[r²SCAN] (010)-oriented ZnBeTe2 surface [Pmc21, No. 26], film thickness 21.4 Å: ionization potential = 5.29 eV
[MS-PBEl] Hf2Al [I4/mcm], (100) surface, 16.9 Å film (remark: doubtful: it includes the strain energy of another functional's geometry): surface energy = 2.05 J/m2
[PET-OMat-S (machine-learned potential)] Ga2Ni4ZrLa [P-6m2, No. 187]: shear modulus (Hill average) = 38.15 GPa, Young's modulus (Hill average) = 102.0 GPa, elastic constant C11 = 188.8 GPa, elastic constant C12 = 90.49 GPa, elastic constant C13 = 68.30 GPa, elastic constant C33 = 129.7 GPa
[GGA-PBEsol] Ge5Si2C [Cmm2, No. 35], neutral Cu_i center, 32 atoms per supercell, pure elements as reference: formation energy = 0.87 eV
[PET-OMat-S (machine-learned potential)] CuMgSb [P63mc, No. 186]: formation energy = -0.20 eV/atom
[HISS] (010)-oriented LuRb3F6 surface [C2/m, No. 12], film thickness 6.6 Å: ionization potential = 9.05 eV
[MACE-MPA-0 (machine-learned potential)] L12 GaFe3, Hg_Ga center, 1 of 8 replaced: substitution energy = 2.00 eV
[MS-PBEl] Ga7N2P3As2 [P1, No. 1], neutral N_i center, 28-atom supercell: net spin moment of the cell = 1 μB, largest spin moment on one atom = 0.289 μB
[HSE] V2Cr2GaSe8 [Imm2], (110) surface, 10.1 Å film: largest spin moment on one atom = 3.099 μB
[LDA] (11-20)-oriented Cu2NaKTe2 surface [P-3m1, No. 164], film thickness 4.4 Å (remark: doubtful: it includes the strain energy of another functional's geometry): surface energy = 0.50 J/m2
[HSE] BaCdS2 [Pnma]: theoretical widest gap near the Fermi level = 2.806 eV, theoretical gap between filled and empty levels = 2.806 eV
[PBEsol+DMFT] VGe2 [P6222]: largest lasting moment of a d shell in the paramagnet = 0.321 μB, largest instantaneous moment of a d shell = 1.911 μB, mass enhancement of the quasiparticles = 1.304
[HSE] Cu2Sr5O8 [I4/mmm, No. 139], Pb_Sr center (site 2 of 2), 1 of 15 replaced: lattice constant a = 8.080 Å, lattice constant c = 6.522 Å, mean distance from the doped site to its 8 nearest neighbours = 2.665 Å, change in volume per atom = 0.459 %
[r2SCAN+SOC] CuLaO3 [R-3c, No. 167], Ca_La center, 1 of 8 replaced: density of states within about 0.4 eV of the Fermi level = 0.222 states/eV per atom
[MS-B86bl] (11-20)-oriented NbTaC surface [P3m1, No. 156], film thickness 4.7 Å: density of states within about 0.2 eV of the Fermi level = 0.799 states/eV per atom
[RS-DDH] Al3CuP2Se2 [P-4m2, No. 115], S_P center, 1 of 8 replaced: theoretical widest gap near the Fermi level = 1.334 eV, theoretical gap between filled and empty levels = 0.000 eV